Simulation summary

DFT-r2SCAN gives L12 AgCu3 a median phonon energy weighted by contribution to the resistivity at 77 K of 13 meV.

DFT-r2SCAN predicts that D019 WIr3 (P63/mmc) has a median phonon energy weighted by contribution to the resistivity at 77 K of 18 meV.

PBEsol with spin–orbit coupling predicts that NiWP (P-62m) has a median phonon energy weighted by contribution to the resistivity at 77 K of 15 meV.

DFT-r2SCAN gives Pd3Te2 (Cmcm) a median phonon energy weighted by contribution to the resistivity at 77 K of 8.3 meV.

PBEsol with spin–orbit coupling gives ZrTiSbP (P63mc) a median phonon energy weighted by contribution to the resistivity at 77 K of 19 meV.

DFT-r2SCAN predicts that Sc4ZnAl3 (R-3m) has a median phonon energy weighted by contribution to the resistivity at 77 K of 15 meV.

PBEsol with spin–orbit coupling gives C11b CuHf2 a median phonon energy weighted by contribution to the resistivity at 77 K of 11 meV.

PBEsol with spin–orbit coupling gives Au4Lu (I4/m) a median phonon energy weighted by contribution to the resistivity at 77 K of 8.9 meV.